When Al7Bi2PSb4 (space group R3m, No. 160) is calculated with r2SCAN meta-GGA, the energy of formation is -0.20 eV/atom.
We ran DFT (PBEsol) on CoCu5Pt4 (space group C2/m, No. 12) and found that its energy of formation is -0.08 eV/atom.
We ran WC on AuBa6Ca (space group I4/mmm, No. 139) (remark: doubtful: it includes the strain energy of another functional's geometry) and found that its energy of formation is 0.07 eV/atom.
We ran WC on NbCo4Ga3 (space group I4/mmm) (remark: doubtful: it includes the strain energy of another functional's geometry) and found that its energy of formation is -0.34 eV/atom.
When Nb7Si (space group I4/mmm, No. 139) is calculated with SOGGA11 (remark: doubtful: it includes the strain energy of another functional's geometry), the energy of formation is -0.08 eV/atom.
When In6NSb5 (space group Pmmm) is calculated with DFT (PBEsol), the energy of formation is 0.26 eV/atom.
When Ge3Se4 (space group Pbam, No. 55) is calculated with DFT (PBEsol), the energy of formation is -0.21 eV/atom.
When TiNi3Ge2 (space group P63/mmc) is calculated with SevenNet-0 (machine-learned potential), the energy of formation is -0.52 eV/atom.
When Ta3V5 (space group P4/mmm, No. 123) is calculated with OFR2, the energy of formation is 0.02 eV/atom.
When Fe3MnPb4 (space group R3, No. 146) is calculated with PET-OMat-S (machine-learned potential), the energy of formation is 0.54 eV/atom.
We ran MS0 on Ba2CaF2Se2 (space group P-4m2, No. 115) and found that its energy of formation is -2.89 eV/atom.
When Co3SiTe4 (space group I-42m, No. 121) is calculated with DFT (PBEsol) (remark: doubtful), the energy of formation is 0.17 eV/atom.
When CdZn4SSe4 (space group I-4m2) is calculated with r2SCAN meta-GGA, the energy of formation is -0.84 eV/atom.
We ran SevenNet-l3i5 (machine-learned potential) on MgPb3S3Se (space group R3m) and found that its energy of formation is -0.72 eV/atom.
We ran PET-MAD-S 1.6 (machine-learned potential) on Cu3Nb4 (space group P6/mmm, No. 191) and found that its energy of formation is 0.03 eV/atom.
When Fe6MnGe (space group P4/mmm) is calculated with r2SCAN meta-GGA (remark: doubtful: it includes the strain energy of another functional's geometry), the energy of formation is 0.07 eV/atom.